Simulation summary

Formula	Space group	Method	Result
Ca2Co2Ga3	C2/m	r2SCAN	C25 12.6 GPa
Fe6Al5Ge	P2/m	r2SCAN	C44 87.1 GPa; C55 72.4 GPa; C66 88.1 GPa; C15 -32.3 GPa; C25 23.1 GPa; C35 -22.4 GPa
CaY2RhO6	P21/c	r2SCAN	C35 1.6 GPa
La6RuRhIn2	R-3	r2SCAN	C33 63.7 GPa; C44 21.2 GPa; C14 -0.2 GPa
Sc2Mn3Ir	C2/m	r2SCAN	C46 14.1 GPa
Fe7CoN2	Fm-3m	r2SCAN	C44 13.5 GPa
Y2HfIr4Ga3	P-4m2	r2SCAN	C44 10.7 GPa
Ca3Cu2Zn2Sb4	P-3m1	r2SCAN	C44 12.8 GPa; C14 -1.4 GPa
Ta6W5Mn	Immm	r2SCAN	C12 140 GPa; C13 160 GPa; C23 124 GPa; C33 300 GPa
La2Mg6Ag3	P-62m	r2SCAN	C11 56.8 GPa; C12 35.1 GPa; C13 46.0 GPa; C33 43.7 GPa; C44 17.0 GPa
Ba4CaNb3O12	Im-3m	r2SCAN	C12 91.3 GPa
Sr2MgIr3Sn4	P-4m2	r2SCAN	C44 18.4 GPa
Sr2PdCu4Sb3	P-4m2	r2SCAN	C44 11.9 GPa
Ti2NbMo	F-43m	r2SCAN	C44 17.0 GPa
MnNiGa2	P4/mmm	r2SCAN	C66 12.1 GPa
Li2NbO3	P-1	r2SCAN	C24 22.7 GPa; C25 -8.0 GPa; C26 32.4 GPa; C34 44.6 GPa; C35 -11.6 GPa; C36 19.9 GPa